DFT results

Within DFT (r2SCAN), monoclinic Bi1 La3 O3 (space group C2/c) is found to have a net magnetic moment of 0.00 μB/atom.
tetragonal Ba7 Bi8 O24 (space group P$\bar{4}$m2) was studied in r2SCAN, from the optical spectrum, where its plasma energy of the free electrons equals 3.56 eV.
tetragonal Ba2 Sb4 Si1 (space group I$\bar{4}$2d) (temperature: 300, bands: hse06, carriers: holes, doping: 19) was studied in AMSET without the carriers' screening of phonons (r2SCAN's bands fitted to HSE06's, with spin-orbit coupling), where its mobility of holes at 300 K by AMSET equals 25 cm²/(V s), its mobility of holes at 300 K by AMSET along the second-best axis equals 30 cm²/(V s), its share of polar phonons in the pure crystal's scattering of holes at 300 K equals 98 %, its rate at which polar phonons scatter holes in the pure crystal at 300 K equals 91.8 per ps, its mobility with 10¹⁹ holes per cm³ at 300 K by AMSET equals 23 cm²/(V s) and its conductivity with 10¹⁹ holes per cm³ at 300 K by AMSET equals 36 S/cm.
monoclinic Cs5 Ni1 O4 (space group P2$_1$/c) was studied in r2SCAN+U (remark: the magnetic order is undecided), where its net magnetic moment equals 0.30 μB/atom.